Computed values

- La₃Bi₂Te [Immm, No. 71]: GGA-PBEsol resistivity of a square wire of width 8 nm at 300 K, including spin-orbit coupling 46.0 μΩ-cm
- AgMg₂GaTe₄ [Pmn2₁, No. 31]: HSE06 hybrid DFT calculated smallest direct band-gap energy Eg,dir 2.23 eV
- Ni₄Si [I4/m, No. 87]: anisotropic Eliashberg theory in r2SCAN anisotropic Eliashberg Tc with the r2SCAN functional (incl. SOC correction, if any) 0.0 K
- Tb₂SeS [R3m, No. 160]: r2SCAN meta-GGA electron–phonon coupling constant times mean square phonon energy in r2SCAN 41 meV², r2SCAN logarithmically averaged phonon energy ħω_log 15.2 meV